Task: estimate the PBEsol at r²SCAN's lattice result for the gallium vacancy neighboring sulfur substituting for arsenic in gallium monoarsenide (GaAs) (defect charge -2, point group C3v).
Answer: mean distance from S to 3 Ga neighbours (for the defect's S, 64-site cell, one k-point) 2.381 Å